Relaxed structures from a DFT study of the reaction AlCl3 → AlCl2* + Cl* (dissociative adsorption) on bare Pt(111)

They can include metastable forms and reference structures, such as a clean host or a free molecule. Learned potentials proposed many of the starting structures, and made any amorphous part.

A slab (AlCl3Pt64), relaxed in r2SCAN+rVV10 with the first 32 atoms held:
68
Lattice="11.1024 0 0 -5.5512 9.615 0 0 0 22.5" pbc="T T F"
Pt 0 1.603 6
Pt 2.776 1.603 6
Pt 5.551 1.603 6
Pt 8.327 1.603 6
Pt -1.388 4.006 6
Pt 1.388 4.006 6
Pt 4.163 4.006 6
Pt 6.939 4.006 6
Pt -2.776 6.41 6
Pt 0 6.41 6
Pt 2.776 6.41 6
Pt 5.551 6.41 6
Pt -4.163 8.814 6
Pt -1.388 8.814 6
Pt 1.388 8.814 6
Pt 4.163 8.814 6
Pt 1.388 0.801 8.266
Pt 4.163 0.801 8.266
Pt 6.939 0.801 8.266
Pt 9.715 0.801 8.266
Pt 0 3.205 8.266
Pt 2.776 3.205 8.266
Pt 5.551 3.205 8.266
Pt 8.327 3.205 8.266
Pt -1.388 5.609 8.266
Pt 1.388 5.609 8.266
Pt 4.163 5.609 8.266
Pt 6.939 5.609 8.266
Pt -2.776 8.012 8.266
Pt 0 8.012 8.266
Pt 2.776 8.012 8.266
Pt 5.551 8.012 8.266
Pt 0.015 0.009 10.504
Pt 2.794 0.011 10.501
Pt 5.563 0.012 10.499
Pt 8.333 0.003 10.49
Pt -1.371 2.412 10.504
Pt 1.407 2.415 10.507
Pt 4.179 2.426 10.515
Pt 6.949 2.422 10.517
Pt -2.776 4.807 10.537
Pt 0.019 4.818 10.501
Pt 2.803 4.81 10.515
Pt -4.164 7.211 10.537
Pt -1.376 7.219 10.496
Pt 1.404 7.216 10.499
Pt 4.184 7.21 10.518
Pt 5.577 4.822 10.575
Pt 0.046 1.629 12.79
Pt 2.808 1.623 12.797
Pt 5.564 1.591 12.774
Pt 8.378 1.593 12.767
Pt -1.321 4.024 12.783
Pt 1.421 4.025 12.797
Pt 0.033 6.431 12.792
Pt 2.771 6.426 12.775
Pt -2.705 6.451 12.783
Pt -1.354 8.833 12.792
Pt 1.415 8.829 12.787
Pt -4.115 8.862 12.783
Pt 4.18 8.861 12.768
Pt 4.174 4.013 12.866
Pt 7.02 3.995 12.874
Pt 5.581 6.485 12.874
Al 4.946 4.455 15.089
Cl 7.026 3.696 15.324
Cl 5.328 6.636 15.323
Cl 3.694 3.731 16.607

A slab (AlCl3Pt64), relaxed in r2SCAN+rVV10 with the first 32 atoms held:
68
Lattice="11.1024 0 0 -5.5512 9.615 0 0 0 22.5" pbc="T T F"
Pt 0 1.603 6
Pt 2.776 1.603 6
Pt 5.551 1.603 6
Pt 8.327 1.603 6
Pt -1.388 4.006 6
Pt 1.388 4.006 6
Pt 4.163 4.006 6
Pt 6.939 4.006 6
Pt -2.776 6.41 6
Pt 0 6.41 6
Pt 2.776 6.41 6
Pt 5.551 6.41 6
Pt -4.163 8.814 6
Pt -1.388 8.814 6
Pt 1.388 8.814 6
Pt 4.163 8.814 6
Pt 1.388 0.801 8.266
Pt 4.163 0.801 8.266
Pt 6.939 0.801 8.266
Pt 9.715 0.801 8.266
Pt 0 3.205 8.266
Pt 2.776 3.205 8.266
Pt 5.551 3.205 8.266
Pt 8.327 3.205 8.266
Pt -1.388 5.609 8.266
Pt 1.388 5.609 8.266
Pt 4.163 5.609 8.266
Pt 6.939 5.609 8.266
Pt -2.776 8.012 8.266
Pt 0 8.012 8.266
Pt 2.776 8.012 8.266
Pt 5.551 8.012 8.266
Pt 8.345 0.011 10.518
Pt 1.399 2.398 10.502
Pt 4.177 2.401 10.501
Pt 6.96 2.397 10.539
Pt -2.759 4.793 10.539
Pt -0.001 4.786 10.518
Pt 2.795 4.8 10.501
Pt 5.579 4.792 10.513
Pt -4.154 7.201 10.501
Pt -1.376 7.202 10.504
Pt 1.41 7.199 10.488
Pt 4.18 7.199 10.501
Pt -5.54 9.609 10.502
Pt -2.765 9.609 10.504
Pt 0.014 9.609 10.504
Pt 9.711 2.406 10.585
Pt 0.072 1.562 12.783
Pt 2.813 1.585 12.791
Pt 5.549 1.579 12.78
Pt 1.452 3.987 12.779
Pt 4.201 3.994 12.794
Pt -2.756 6.424 12.78
Pt 0.052 6.421 12.769
Pt 2.816 6.387 12.792
Pt 5.581 6.384 12.795
Pt -4.129 8.791 12.791
Pt -1.364 8.801 12.788
Pt 1.405 8.764 12.769
Pt 4.212 8.769 12.779
Pt 8.349 1.527 12.878
Pt -1.31 4.027 12.878
Pt 6.953 3.999 12.863
Al 7.708 3.561 15.092
Cl 8.096 1.38 15.324
Cl -1.313 4.318 15.325
Cl 6.462 4.278 16.618

A slab (AlCl3Pt64), relaxed in r2SCAN+rVV10 with the first 32 atoms held:
68
Lattice="11.1024 0 0 -5.5512 9.615 0 0 0 22.5" pbc="T T F"
Pt 0 1.603 6
Pt 2.776 1.603 6
Pt 5.551 1.603 6
Pt 8.327 1.603 6
Pt -1.388 4.006 6
Pt 1.388 4.006 6
Pt 4.163 4.006 6
Pt 6.939 4.006 6
Pt -2.776 6.41 6
Pt 0 6.41 6
Pt 2.776 6.41 6
Pt 5.551 6.41 6
Pt -4.163 8.814 6
Pt -1.388 8.814 6
Pt 1.388 8.814 6
Pt 4.163 8.814 6
Pt 1.388 0.801 8.266
Pt 4.163 0.801 8.266
Pt 6.939 0.801 8.266
Pt 9.715 0.801 8.266
Pt 0 3.205 8.266
Pt 2.776 3.205 8.266
Pt 5.551 3.205 8.266
Pt 8.327 3.205 8.266
Pt -1.388 5.609 8.266
Pt 1.388 5.609 8.266
Pt 4.163 5.609 8.266
Pt 6.939 5.609 8.266
Pt -2.776 8.012 8.266
Pt 0 8.012 8.266
Pt 2.776 8.012 8.266
Pt 5.551 8.012 8.266
Pt -0.005 0.013 10.507
Pt 2.777 0.008 10.502
Pt 5.559 0.002 10.507
Pt 8.337 0.001 10.501
Pt -1.39 2.427 10.542
Pt 1.388 2.41 10.51
Pt 4.166 2.409 10.504
Pt 6.936 2.399 10.496
Pt -2.774 4.81 10.512
Pt -0.017 4.806 10.539
Pt 2.769 4.814 10.507
Pt 5.547 4.825 10.514
Pt -1.382 7.223 10.494
Pt 1.4 7.215 10.499
Pt 6.928 7.218 10.512
Pt 4.186 7.205 10.558
Pt -2.751 6.462 12.74
Pt 0.006 1.612 12.796
Pt 2.778 1.618 12.795
Pt 5.546 1.601 12.794
Pt 8.313 1.593 12.787
Pt 1.399 4.016 12.796
Pt 4.146 4.008 12.784
Pt 6.919 3.986 12.761
Pt 0.017 6.448 12.784
Pt 2.76 6.423 12.801
Pt -1.383 8.841 12.79
Pt 1.393 8.825 12.795
Pt 4.159 8.844 12.802
Pt -4.156 8.852 12.779
Pt -1.391 4.038 12.888
Pt 5.553 6.429 12.891
Al 7.066 4.247 15.108
Cl -1.824 4.342 15.378
Cl 6.047 6.22 15.366
Cl 6.233 2.83 16.41

A slab (AlCl3Pt64), relaxed in r2SCAN+rVV10 with the first 32 atoms held:
68
Lattice="11.1024 0 0 -5.5512 9.615 0 0 0 22.5" pbc="T T F"
Pt 0 1.602 6
Pt 2.776 1.602 6
Pt 5.551 1.602 6
Pt 8.327 1.602 6
Pt -1.388 4.006 6
Pt 1.388 4.006 6
Pt 4.163 4.006 6
Pt 6.939 4.006 6
Pt -2.776 6.41 6
Pt 0 6.41 6
Pt 2.776 6.41 6
Pt 5.551 6.41 6
Pt -4.163 8.814 6
Pt -1.388 8.814 6
Pt 1.388 8.814 6
Pt 4.163 8.814 6
Pt 1.388 0.801 8.266
Pt 4.163 0.801 8.266
Pt 6.939 0.801 8.266
Pt 9.715 0.801 8.266
Pt 0 3.205 8.266
Pt 2.776 3.205 8.266
Pt 5.551 3.205 8.266
Pt 8.327 3.205 8.266
Pt -1.388 5.609 8.266
Pt 1.388 5.609 8.266
Pt 4.163 5.609 8.266
Pt 6.939 5.609 8.266
Pt -2.776 8.012 8.266
Pt 0 8.012 8.266
Pt 2.776 8.012 8.266
Pt 5.551 8.012 8.266
Pt 0 0.011 10.501
Pt 2.776 0.012 10.501
Pt 5.554 0.02 10.501
Pt 8.324 0.02 10.501
Pt -1.392 2.416 10.5
Pt 1.388 2.415 10.503
Pt 4.168 2.416 10.5
Pt 6.939 2.434 10.512
Pt -2.78 4.828 10.538
Pt -0.002 4.822 10.503
Pt 2.778 4.822 10.503
Pt 5.555 4.828 10.538
Pt -1.407 7.22 10.518
Pt 1.388 7.236 10.488
Pt 4.182 7.22 10.518
Pt 6.939 7.205 10.587
Pt -0.003 1.642 12.79
Pt 2.779 1.642 12.79
Pt 5.559 1.639 12.793
Pt 8.32 1.639 12.793
Pt -1.366 4.014 12.779
Pt 1.388 4.031 12.786
Pt 4.142 4.014 12.779
Pt 0.035 6.448 12.769
Pt 2.741 6.448 12.769
Pt -4.163 8.894 12.783
Pt -1.373 8.876 12.779
Pt 1.388 8.859 12.792
Pt 4.149 8.876 12.778
Pt 6.939 4.02 12.861
Pt -2.72 6.466 12.879
Pt 5.496 6.465 12.879
Al 6.94 4.894 15.089
Cl -2.465 6.317 15.325
Cl 5.244 6.317 15.326
Cl 6.941 3.449 16.608

A slab (AlCl3Pt64), relaxed in r2SCAN+rVV10 with the first 32 atoms held:
68
Lattice="11.1024 0 0 -5.5512 9.615 0 0 0 22.5" pbc="T T F"
Pt 0 1.603 6
Pt 2.776 1.603 6
Pt 5.551 1.603 6
Pt 8.327 1.603 6
Pt -1.388 4.006 6
Pt 1.388 4.006 6
Pt 4.163 4.006 6
Pt 6.939 4.006 6
Pt -2.776 6.41 6
Pt 0 6.41 6
Pt 2.776 6.41 6
Pt 5.551 6.41 6
Pt -4.163 8.814 6
Pt -1.388 8.814 6
Pt 1.388 8.814 6
Pt 4.163 8.814 6
Pt 1.388 0.801 8.266
Pt 4.163 0.801 8.266
Pt 6.939 0.801 8.266
Pt 9.715 0.801 8.266
Pt 0 3.205 8.266
Pt 2.776 3.205 8.266
Pt 5.551 3.205 8.266
Pt 8.327 3.205 8.266
Pt -1.388 5.609 8.266
Pt 1.388 5.609 8.266
Pt 4.163 5.609 8.266
Pt 6.939 5.609 8.266
Pt -2.776 8.012 8.266
Pt 0 8.012 8.266
Pt 2.776 8.012 8.266
Pt 5.551 8.012 8.266
Pt 0.002 0.001 10.51
Pt 5.553 0.014 10.495
Pt 8.351 0.003 10.545
Pt 1.395 2.409 10.501
Pt 4.175 2.406 10.5
Pt 6.938 2.413 10.51
Pt 9.704 2.413 10.51
Pt -2.777 4.81 10.543
Pt -0.005 4.806 10.51
Pt 2.781 4.806 10.5
Pt -4.15 7.208 10.54
Pt -1.396 7.21 10.526
Pt 1.382 7.225 10.493
Pt 4.17 7.218 10.505
Pt -2.796 9.61 10.545
Pt 5.56 4.835 10.55
Pt 0.012 1.643 12.763
Pt 5.549 1.607 12.816
Pt 8.301 1.647 12.826
Pt 2.806 1.654 12.804
Pt 1.396 4.018 12.802
Pt 4.141 3.976 12.809
Pt 5.526 6.304 12.785
Pt 0.036 6.411 12.788
Pt 2.745 6.403 12.759
Pt -1.335 8.842 12.797
Pt 1.347 8.833 12.8
Pt -4.059 8.9 12.794
Pt 4.056 8.889 12.787
Pt -1.328 3.998 12.852
Pt 6.904 3.97 12.875
Pt -2.724 6.418 12.856
Cl 5.522 8.05 14.541
Al 8.356 4.096 14.813
Cl -2.684 6.231 15.398
Cl 8.36 2.826 16.473

A slab (AlCl3Pt64), relaxed in r2SCAN+rVV10 with the first 32 atoms held:
68
Lattice="11.1024 0 0 -5.5512 9.615 0 0 0 22.5" pbc="T T F"
Pt 0 1.603 6
Pt 2.776 1.603 6
Pt 5.551 1.603 6
Pt 8.327 1.603 6
Pt -1.388 4.006 6
Pt 1.388 4.006 6
Pt 4.163 4.006 6
Pt 6.939 4.006 6
Pt -2.776 6.41 6
Pt 0 6.41 6
Pt 2.776 6.41 6
Pt 5.551 6.41 6
Pt -4.163 8.814 6
Pt -1.388 8.814 6
Pt 1.388 8.814 6
Pt 4.163 8.814 6
Pt 1.388 0.801 8.266
Pt 4.163 0.801 8.266
Pt 6.939 0.801 8.266
Pt 9.715 0.801 8.266
Pt 0 3.205 8.266
Pt 2.776 3.205 8.266
Pt 5.551 3.205 8.266
Pt 8.327 3.205 8.266
Pt -1.388 5.609 8.266
Pt 1.388 5.609 8.266
Pt 4.163 5.609 8.266
Pt 6.939 5.609 8.266
Pt -2.776 8.012 8.266
Pt 0 8.012 8.266
Pt 2.776 8.012 8.266
Pt 5.551 8.012 8.266
Pt 0.011 0.002 10.513
Pt 5.564 0.029 10.504
Pt -1.385 2.41 10.503
Pt 1.412 2.409 10.505
Pt 4.183 2.408 10.53
Pt 6.932 2.418 10.537
Pt 0.013 4.813 10.498
Pt 2.799 4.801 10.504
Pt 8.315 4.793 10.526
Pt -4.153 7.215 10.513
Pt -1.371 7.224 10.493
Pt 1.394 7.224 10.499
Pt 4.172 7.215 10.505
Pt -2.783 9.612 10.547
Pt 2.805 9.61 10.537
Pt 5.559 4.827 10.572
Pt 2.812 1.645 12.829
Pt 8.347 1.637 12.796
Pt 0.032 1.651 12.762
Pt -1.33 4.022 12.797
Pt 1.402 4.027 12.801
Pt 5.565 6.324 12.773
Pt -2.701 6.421 12.758
Pt 0.027 6.414 12.799
Pt 2.756 6.398 12.761
Pt -1.316 8.821 12.801
Pt 1.368 8.824 12.799
Pt -4.035 8.885 12.793
Pt 4.082 8.878 12.785
Pt 5.577 1.574 12.886
Pt 4.13 4.008 12.882
Pt 7.02 3.999 12.894
Cl 5.582 8.024 14.558
Al 4.999 2.877 14.843
Cl 6.847 3.954 15.421
Cl 3.916 2.24 16.512

A slab (AlCl3Pt64), relaxed in r2SCAN+rVV10 with the first 32 atoms held:
68
Lattice="11.1024 0 0 -5.5512 9.615 0 0 0 22.5" pbc="T T F"
Pt 0 1.603 6
Pt 2.776 1.603 6
Pt 5.551 1.603 6
Pt 8.327 1.603 6
Pt -1.388 4.006 6
Pt 1.388 4.006 6
Pt 4.163 4.006 6
Pt 6.939 4.006 6
Pt -2.776 6.41 6
Pt 0 6.41 6
Pt 2.776 6.41 6
Pt 5.551 6.41 6
Pt -4.163 8.814 6
Pt -1.388 8.814 6
Pt 1.388 8.814 6
Pt 4.163 8.814 6
Pt 1.388 0.801 8.266
Pt 4.163 0.801 8.266
Pt 6.939 0.801 8.266
Pt 9.715 0.801 8.266
Pt 0 3.205 8.266
Pt 2.776 3.205 8.266
Pt 5.551 3.205 8.266
Pt 8.327 3.205 8.266
Pt -1.388 5.609 8.266
Pt 1.388 5.609 8.266
Pt 4.163 5.609 8.266
Pt 6.939 5.609 8.266
Pt -2.776 8.012 8.266
Pt 0 8.012 8.266
Pt 2.776 8.012 8.266
Pt 5.551 8.012 8.266
Pt 8.317 0.011 10.519
Pt 1.388 2.394 10.497
Pt 4.163 2.428 10.541
Pt 6.942 2.39 10.532
Pt 9.702 2.401 10.537
Pt -2.772 4.803 10.528
Pt -0.017 4.8 10.506
Pt 2.774 4.801 10.511
Pt 5.557 4.794 10.514
Pt -1.394 7.208 10.504
Pt 1.407 7.187 10.537
Pt 4.162 7.201 10.505
Pt 6.919 7.186 10.545
Pt -5.544 9.611 10.5
Pt -2.772 9.606 10.5
Pt -0.011 9.604 10.498
Pt 2.754 1.548 12.8
Pt 5.536 1.534 12.795
Pt 0.014 1.586 12.791
Pt 4.159 3.878 12.796
Pt 1.352 3.976 12.761
Pt 6.935 3.991 12.82
Pt -2.736 6.413 12.829
Pt -0.043 6.401 12.805
Pt 2.668 6.458 12.79
Pt 5.643 6.453 12.787
Pt -4.138 8.829 12.803
Pt -1.402 8.793 12.816
Pt 1.337 8.819 12.795
Pt 4.176 8.822 12.754
Pt 8.326 1.559 12.875
Pt -1.355 4.007 12.874
Cl 4.13 5.603 14.56
Al 8.311 3.795 14.816
Cl 8.323 1.681 15.437
Cl -2.891 5.104 16.444

A slab (AlCl3Pt64), relaxed in r2SCAN+rVV10 with the first 32 atoms held:
68
Lattice="11.1024 0 0 -5.5512 9.615 0 0 0 22.5" pbc="T T F"
Pt 0 1.602 6
Pt 2.776 1.602 6
Pt 5.551 1.602 6
Pt 8.327 1.602 6
Pt -1.388 4.006 6
Pt 1.388 4.006 6
Pt 4.163 4.006 6
Pt 6.939 4.006 6
Pt -2.776 6.41 6
Pt 0 6.41 6
Pt 2.776 6.41 6
Pt 5.551 6.41 6
Pt -4.163 8.814 6
Pt -1.388 8.814 6
Pt 1.388 8.814 6
Pt 4.163 8.814 6
Pt 1.388 0.801 8.266
Pt 4.163 0.801 8.266
Pt 6.939 0.801 8.266
Pt 9.715 0.801 8.266
Pt 0 3.205 8.266
Pt 2.776 3.205 8.266
Pt 5.551 3.205 8.266
Pt 8.327 3.205 8.266
Pt -1.388 5.609 8.266
Pt 1.388 5.609 8.266
Pt 4.163 5.609 8.266
Pt 6.939 5.609 8.266
Pt -2.776 8.012 8.266
Pt 0 8.012 8.266
Pt 2.776 8.012 8.266
Pt 5.551 8.012 8.266
Pt -1.389 2.408 10.51
Pt 1.387 2.394 10.5
Pt 4.158 2.424 10.544
Pt 6.936 2.411 10.526
Pt -0.012 4.812 10.509
Pt 2.776 4.805 10.51
Pt 5.56 4.797 10.538
Pt 8.325 4.807 10.543
Pt -1.395 7.207 10.51
Pt 1.397 7.188 10.546
Pt 4.161 7.203 10.505
Pt 6.922 7.189 10.549
Pt -5.546 9.611 10.5
Pt -2.771 9.603 10.5
Pt -0.01 9.606 10.495
Pt 2.762 9.612 10.492
Pt 2.747 1.55 12.803
Pt 5.554 1.541 12.796
Pt -0.005 1.588 12.802
Pt 8.346 1.569 12.787
Pt 4.143 3.873 12.793
Pt 1.361 3.974 12.763
Pt -0.051 6.409 12.829
Pt 2.657 6.464 12.787
Pt 5.632 6.483 12.784
Pt -4.147 8.846 12.808
Pt -1.392 8.813 12.817
Pt 1.351 8.837 12.8
Pt 4.156 8.842 12.758
Pt -1.347 3.957 12.851
Pt 6.96 3.956 12.856
Pt -2.76 6.459 12.874
Cl 4.114 5.615 14.54
Al -2.143 5.137 14.811
Cl 7.137 4.019 15.394
Cl -1.043 5.761 16.475
